Simulation summary

an O vacancy in a stack of amorphous SiO2 sandwiched between Mo(110) electrodes, with an excess of 1.8 O per nm² (1.7 angstrom from the electrode's outer atomic plane at interface no. 1, bonding partners 2 Mo and 1 Si, 8.9×10¹³ per square centimetre) was studied in DFT (PBEsol) (remark: one site in one model; only metastable here; includes a wider rearrangement of the stack; only its sign was checked against measurements), where its shift of the electron barrier (positive if the effective work function rises) equals 0.14 eV.

Within DFT (PBEsol), interstitial N in a stack of orthorhombic Hf0.5Zr0.5O2 between TiN(111) electrodes with 5.6 more O per nm² (1.5 Å from the outermost electrode layer at interface 1, areal density 6.3×10¹³ cm⁻²) (remark: one site in one model; the defect moves or rebonds away from this site; the oxide holds a little charge at the Fermi level; only its sign was checked against measurements) is found to have a shift of the electron barrier (positive if the effective work function rises) of 0.08 eV.

Within DFT (PBEsol), Al_Zr in a stack of (010)-oriented m-ZrO2 between (001)-oriented TiN electrodes with an O excess of 5.5 nm⁻² (distance to the outermost electrode plane 3.4 Å, interface 1, in ZrO2 (monoclinic), coordination 7 O, sheet density 9.2×10¹³ cm⁻²) (remark: one site in one model; the defect moves or rebonds away from this site; includes a wider rearrangement of the stack; only its sign was checked against measurements) is found to have a shift of the electron barrier (positive if the effective work function rises) of 0.04 eV.

Within LAK, substitutional Al_Ta in the a-HfO2-based stack between TaN(001) electrodes, O excess 4.8 nm⁻² (interface 1, electrode-side interfacial plane, coordination 5 N + 1 O, 8.0×10^13 cm^-2) (remark: one site in one model; only its sign was checked against measurements) is found to have a shift of the electron barrier (positive if the effective work function rises) of 0.01 eV.

Within HSE06 hybrid DFT, substitutional N at the O site in an amorphous Al2O3 stack between TiN(001) electrodes with 5.2 extra O/nm² (1.9 angstrom from the electrode's outer atomic plane at interface no. 1, bonding partners 2 Al and 1 Ti, 8.6×10¹³ per square centimetre) (remark: one site in one model; only its sign was checked against measurements) is found to have a shift of the electron barrier (positive if the effective work function rises) of 0.04 eV.

Within LAK, O on C's site in a stack of monoclinic HfO2(001) between Ti3AlC(001) electrodes (2.1 Å inside the electrode from interface 1, at a site bonded to 6 Ti, 7.5×10¹³ per cm²) (remark: one site in one model; only its sign was checked against measurements) is found to have a shift of the electron barrier (positive if the effective work function rises) of 0.03 eV.

O interstitial in a TiN(001)/amorphous HfO2/TiN(001) stack with 5.2 additional O per nm² (1.8 Å from the outermost electrode layer at interface 2, areal density 8.6×10¹³ cm⁻²) was studied in DFT (PBEsol) (remark: one site in one model; the defect moves or rebonds away from this site; includes a wider rearrangement of the stack; only its sign was checked against measurements), where its shift of the electron barrier (positive if the effective work function rises) equals 0.21 eV.

Si replacing Hf in the W(110)/m-HfO2(010)/W(110) MIM stack (2.8 Å from the electrode surface plane at interface 1, coordinated by 5 O, 9.4×10¹³ cm⁻²) was studied in LAK (remark: one site in one model; includes another atom's leaving its site; only its sign was checked against measurements), where its shift of the electron barrier (positive if the effective work function rises) equals 0.00 eV.

O_i in an amorphous-SiO2 stack bounded by Ru(0001) electrodes, with 1.1 more O atoms per nm² (1.1 Å from the outermost electrode layer at interface 2, areal density 10.5×10¹³ cm⁻²) was studied in DFT (PBEsol) (remark: one site in one model; only its sign was checked against measurements), where its shift of the electron barrier (positive if the effective work function rises) equals 0.06 eV.

Within r2SCAN meta-GGA, a Ru vacancy in a stack of amorphous HfO2 between Ru(0001) electrodes (interface 1, electrode-side interfacial plane, coordination 1 Hf + 9 Ru, 10.5×10^13 cm^-2) (remark: one site in one model; only its sign was checked against measurements) is found to have a shift of the electron barrier (positive if the effective work function rises) of -0.10 eV.

Within r2SCAN meta-GGA, H_O in the W(110)/a-Al2O3/W(110) stack with 6.2 excess O per nm² (1.5 angstrom from the electrode's outer atomic plane at interface no. 1, bonding partners 1 Al and 3 W, 8.8×10¹³ per square centimetre) (remark: one site in one model; the defect moves or rebonds away from this site; another form of the defect shifts it differently; only its sign was checked against measurements) is found to have a shift of the electron barrier (positive if the effective work function rises) of 0.19 eV.

substitutional Al_Ti in the a-Ta2O5-based stack between TiN(001) electrodes, O excess 5.2 nm⁻² (interface 1, electrode-side interfacial plane, coordination 5 N + 1 O, 8.6×10^13 cm^-2) was studied in LAK (remark: one site in one model; only its sign was checked against measurements), where its shift of the electron barrier (positive if the effective work function rises) equals 0.08 eV.

substitutional N at the O site in an amorphous SiO2 stack between TiN(001) electrodes with 1.7 extra O/nm² (1.9 angstrom from the electrode's outer atomic plane at interface no. 1, bonding partners 2 Si and 1 Ti, 8.6×10¹³ per square centimetre) was studied in LAK (remark: one site in one model; only its sign was checked against measurements), where its shift of the electron barrier (positive if the effective work function rises) equals 0.23 eV.

Within r2SCAN meta-GGA, interstitial H in a stack of amorphous Al2O3 between Mo(110) electrodes with 6.2 more O per nm² (3.3 Å deep in the electrode from interface 1, areal density 8.9×10¹³ cm⁻²) (remark: one site in one model; only its sign was checked against measurements) is found to have a shift of the electron barrier (positive if the effective work function rises) of -0.03 eV.

substitutional Si_Al in the a-Al2O3-based stack between TaN(001) electrodes, O excess 4.8 nm⁻² (2.9 Å from the electrode surface plane at interface 1, coordinated by 4 O, 8.0×10¹³ cm⁻²) was studied in DFT (PBEsol) (remark: one site in one model; includes a wider rearrangement of the stack; only its sign was checked against measurements), where its shift of the electron barrier (positive if the effective work function rises) equals -0.31 eV.

an O vacancy in a sandwich of monoclinic HfO2(010) between Pt(111) electrodes (2.1 angstrom from the electrode's outer atomic plane at interface no. 2, bonding partners 3 Hf and 1 Pt, 9.4×10¹³ per square centimetre) was studied in DFT (PBEsol) (remark: one site in one model; only its sign was checked against measurements), where its shift of the electron barrier (positive if the effective work function rises) equals -0.29 eV.

O_i defect in an MIM stack, Ru(0001)/a-Al2O3/Ru(0001) (1.4 Å from the outermost electrode layer at interface 1, areal density 10.5×10¹³ cm⁻²) was studied in LAK (remark: one site in one model; includes a wider rearrangement of the stack; only its sign was checked against measurements), where its shift of the electron barrier (positive if the effective work function rises) equals -0.19 eV.

interstitial O in a stack of monoclinic HfO2(010) between Mo(110) electrodes with 5.6 more O per nm² (1.5 Å from the outermost electrode layer at interface 2, areal density 9.4×10¹³ cm⁻²) was studied in r2SCAN meta-GGA (remark: one site in one model; only its sign was checked against measurements), where its shift of the electron barrier (positive if the effective work function rises) equals 0.02 eV.

vacant O site in a stack of non-crystalline SiO2 between TaN(001) contacts with 4.0×10¹⁴ more O atoms per cm² (amorphous SiO2 region, 3.9 Å away from the last atomic plane of the electrode at interface 1, bonded to 2×Si, 8.0×10¹³ cm⁻²) was studied in LAK (remark: one site in one model; only its sign was checked against measurements), where its shift of the electron barrier (positive if the effective work function rises) equals 0.03 eV.